DFT results

## C$_3$H$_{10}$CuO$_8$ in P$\bar{1}$
r2SCAN+rVV10 results
elastic constant (C45): 0.0 GPa
elastic constant (C46): 1.0 GPa
elastic constant (C56): -1.3 GPa